First-principles data

Within r2SCAN+rVV10, the (110) surface of MgPtTe in F-43m is found to have a work function Φ of 4.02 eV.
LaCu₂Si₂ (101) in I4/mmm was studied in r²SCAN, where its work function Φ equals 2.51 eV.
Within r²SCAN, the (210) surface of Sc2OsGa in Fm-3m is found to have a work function Φ of 3.69 eV.
Within r²SCAN, the (12-32) surface of Sc2Fe3Co in R-3m is found to have a work function Φ of 3.54 eV.
LiMo₃B₈ (112) in C2/m was studied in r²SCAN, where its work function Φ equals 4.55 eV.
Ti₄Os₂O (100) in Fd3̄m was studied in r²SCAN, where its work function Φ equals 3.68 eV.
Within r²SCAN, the (20-21) surface of Tc3Ni in P63/mmc (no spin) is found to have a work function Φ of 4.86 eV.
Ni₁₂Si (211) in Im3̄ was studied in r²SCAN, where its work function Φ equals 4.49 eV.
The (110) surface of TaMo in Pm-3m was studied in r²SCAN, where its work function Φ equals 4.67 eV.
UHf₃C₄ (021) in Cmmm was studied in r²SCAN, where its work function Φ equals 3.10 eV.
Within r²SCAN, CaCoSi₂ (010) in Cmcm (spin-paired calculation) is found to have a work function Φ of 2.65 eV.
ScMgFe₂Ir₄ (111) in P4/mmm was studied in r²SCAN, where its work function Φ equals 4.11 eV.
yttrium monosilicide (110) in I4₁/amd was studied in r2SCAN+rVV10, where its work function Φ equals 3.58 eV.
Within r²SCAN, the (101) surface of MnSi2 in P4/mmm is found to have a work function Φ of 4.35 eV.
hexagonal niobium disilicide (0001) was studied in r²SCAN, where its work function Φ equals 4.03 eV. Measurements on NbSi2 (P6222) find a work function of 4.19 eV (298 K).
Within r²SCAN, tau-boride Ni₂₀Al₃B₆ (331) (spin-paired calculation) is found to have a work function Φ of 4.68 eV.
The (001) surface of Ru3Pt2 in P4/nmm was studied in r²SCAN, where its work function Φ equals 5.32 eV.
Within r²SCAN, the (110) surface of MnFe6Co in P4/mmm is found to have a work function Φ of 4.70 eV.
Within r²SCAN, LiLaPd₆B (100) in P4/nmm is found to have a work function Φ of 3.79 eV.
Within r²SCAN, the (041) surface of CaPtGa2 in Cmcm is found to have a work function Φ of 3.54 eV.
La₆RuGa₂ (101̄0) in P6̄2m was studied in r²SCAN, where its work function Φ equals 2.38 eV.
Fe₅Pt₄Au (105) in P4/mmm was studied in r²SCAN, where its work function Φ equals 4.87 eV.
Within r²SCAN, BaLaPd₄Ge₂Si₂ (112) in P4/mmm is found to have a work function Φ of 3.65 eV.
Pt₂ZrAl (101̄2) in P6₃/mmc was studied in r²SCAN, where its work function Φ equals 4.16 eV.